DFT results

| Crystal | Symmetry | Theory | C 2p PDOS per atom integrated over occupied states | Occupied C 2p band center relative to the valence band maximum [eV] | H 1s PDOS per atom integrated over occupied states | Occupied H 1s band center relative to the valence band maximum [eV] | O 2p PDOS per atom integrated over occupied states | Occupied O 2p band center relative to the valence band maximum [eV] |
|---|---|---|---|---|---|---|---|---|
| C23H13Cl2NO | P-1 | r²SCAN+rVV10 | 2.7 | -5.38 | 0.7 | -6.52 | 4.6 | -5.45 |